Simulation summary

Task: estimate the r²SCAN result for AlAuB4 (P6/mmm, hexagonal) (at p = 9 GPa).
Answer: density of states within about 0.2 eV of the Fermi level 0.126 states/eV per atom

Q: What does r²SCAN give for CdSb2 (P-3m1, trigonal)?
A: The density of states within about 0.2 eV of the Fermi level is 0.408 states/eV per atom, the shear modulus (Hill average) is 19.67 GPa, the Young's modulus (Hill average) is 51.35 GPa, the energy relative to the I4122 structure is 114.1 meV/atom, the Poisson's ratio (Hill average) is 0.305 and the longitudinal speed of sound in a polycrystal is 3.171 km/s.